Calculations on glassy Ge<sub>36</sub>As<sub>28</sub>Te<sub>26</sub>S<sub>10</sub> (at.%) with r2SCAN+rVV10 (remark: a learned potential made the glass) yield a harmonic specific heat at 100 K of 0.207 J g⁻¹ K⁻¹, a harmonic specific heat at 150 K of 0.247 J g⁻¹ K⁻¹, a harmonic specific heat at 200 K of 0.267 J g⁻¹ K⁻¹, a harmonic specific heat at 250 K of 0.277 J g⁻¹ K⁻¹, a harmonic specific heat at 300 K of 0.283 J g⁻¹ K⁻¹ and a harmonic specific heat at 400 K of 0.290 J g⁻¹ K⁻¹.
Calculations on glassy Sb<sub>42</sub>Te<sub>58</sub> (at.%) with r2SCAN+rVV10 (remark: a learned potential made the glass) yield a harmonic specific heat at 100 K of 0.169 J g⁻¹ K⁻¹, a harmonic specific heat at 150 K of 0.184 J g⁻¹ K⁻¹, a harmonic specific heat at 200 K of 0.191 J g⁻¹ K⁻¹, a harmonic specific heat at 250 K of 0.194 J g⁻¹ K⁻¹, a harmonic specific heat at 300 K of 0.195 J g⁻¹ K⁻¹ and a harmonic specific heat at 400 K of 0.197 J g⁻¹ K⁻¹.
With r2SCAN+rVV10, we obtain for glassy (B<sub>2</sub>O<sub>3</sub>)<sub>0.208</sub>(Y<sub>2</sub>O<sub>3</sub>)<sub>0.181</sub>(ZrO<sub>2</sub>)<sub>0.333</sub>(SiO<sub>2</sub>)<sub>0.278</sub> (remark: a learned potential made the glass) a harmonic specific heat at 100 K of 0.219 J g⁻¹ K⁻¹, a harmonic specific heat at 150 K of 0.333 J g⁻¹ K⁻¹, a harmonic specific heat at 200 K of 0.423 J g⁻¹ K⁻¹, a harmonic specific heat at 250 K of 0.494 J g⁻¹ K⁻¹, a harmonic specific heat at 300 K of 0.550 J g⁻¹ K⁻¹ and a harmonic specific heat at 400 K of 0.630 J g⁻¹ K⁻¹.
Calculations on amorphous Ti50Ta30Zr20 oxide with r2SCAN+rVV10 (remark: a learned potential made the glass) yield a harmonic specific heat at 100 K of 0.170 J g⁻¹ K⁻¹, a harmonic specific heat at 150 K of 0.265 J g⁻¹ K⁻¹, a harmonic specific heat at 200 K of 0.340 J g⁻¹ K⁻¹, a harmonic specific heat at 250 K of 0.397 J g⁻¹ K⁻¹, a harmonic specific heat at 300 K of 0.440 J g⁻¹ K⁻¹ and a harmonic specific heat at 400 K of 0.495 J g⁻¹ K⁻¹.